Mg2Cd4SSe5 (space group P3m1) | DFT (PBE) | V/N: 28 A^3/atom